* conversion of the SiHOC(CH3)(CHC(CH3)(O)) adsorbate to acetylacetonate and SiH adspecies at the Si-terminated (011) surface of the MnP-type phase of RhSi (unit cell with b < a < c), acac: acetylacetonate: rev-vdW-DF2 (remark: not checked against measurements) reaction energy with each species adsorbed separately 0.94 eV